DFT results

formula; symmetry; functional; mean Ga Bader volume [Å3]; mean Si Bader volume [Å3]; mean C Bader volume [Å3]; mean N Bader volume [Å3]
Ga3SiCN3; Pm; r²SCAN; 9.4; 3.9; 16.0; 13.4